We ran r2SCAN+rVV10 on an orthorhombic (Pca2_1) Hf0.5Zr0.5O2(001) ferroelectric capacitor with W(110) electrodes at zero bias (8 cation planes thick, ordered alloy, bcc W strained to fit the film, abrupt single-domain model, polarization counted from cubic fluorite, with 1/2 O removed and 1/2 N added for each outermost cation at its top interface, polarized away from the top interface, planes counted from the interface that the polarization points away from) (remark: not checked against measurements) and found that its g(E_F) for cation layer 7 is 0.0085 per eV per cation and its g(E_F) for cation layer 8 is 0.22 per eV per cation.
We ran r2SCAN+rVV10 on a shorted capacitor of wurtzite ZnO (0001) between Si-ended NiSi2(111) electrodes (8 cation planes thick, fluorite-type NiSi2 strained to fit the film, abrupt single-domain model, planes counted from the interface that the polarization points away from) (remark: not checked against measurements) and found that its g(E_F) for cation layer 7 is 0.0060 per eV per cation and its g(E_F) for cation layer 8 is 0.048 per eV per cation.